DFT results

Task: estimate the PBEsol+U result for Na6MnTe4 (P63mc) (no spin) (remark: doubtful: it includes the strain energy of another functional's geometry).
Answer: E − EFM (FM-initialized reference) 4483 meV per Mn atom

Q: What does PBE+U give for trigonal MnZnO2 (P3m1) (opposite spins on successive (10-10) layers) (remark: doubtful: it includes the strain energy of another functional's geometry)?
A: The E − EFM (FM-initialized reference) is -8.88 meV per Mn atom.

Q: What does WC give for 2H-barium manganite (P63/mmc) (opposite spins on successive (0001) layers) (remark: doubtful: it includes the strain energy of another functional's geometry)?
A: The E − EFM (FM-initialized reference) is -271.0 meV per Mn atom.

Task: estimate the optB88-vdW result for monoclinic MnSb2Se4 (C2/m) (opposite spins on successive (001) layers) (remark: doubtful: it includes the strain energy of another functional's geometry).
Answer: E − EFM (FM-initialized reference) -6.63 meV per Mn atom